Simulation summary

Q: What does r²SCAN+rVV10 give for R-3m Sb2Te3(0001) on R3m MoS2(0001)?
A: The ideal work of separation is 0.28 J m-2, the smallest cross-interface atomic separation is 3.55 Å and the interface dipole is -0.18 eV.